According to one-shot HSE06 on r2SCAN+rVV10 orbitals and geometries, a free-standing (112) film of 8 cation layers cut from tetragonal (P42/nmc) Hf0.5Zr0.5O2 (indexed on a 3.6 × 3.6 × 5.2 Å cell, Hf and Zr in alternate planes, with 2 × (O replaced by 2 F) on each face per 37 Å² cell) (remark: not checked against measurements; it may have no barrier to the lower form; only metastable) has a surface energy (mean of both faces, relative to the crystal and free HF and H2O at 0 K) of -0.68 J/m² and an energy relative to the bulk monoclinic (P21/c) phase and free HF and H2O at 0 K of -69.0 meV per cation. According to PBEsol on r2SCAN+rVV10 geometries, a free-standing (010) film of 2 cation layers cut from polar orthorhombic (Pca21) HfO2 (polar axis c, with 2 H2O taken up on each face per 26 Å² cell) (remark: the same calculation in r2SCAN+rVV10 missed its lab check) has a surface energy (mean of both faces, relative to the crystal and free H2O at 0 K) of -0.18 J/m².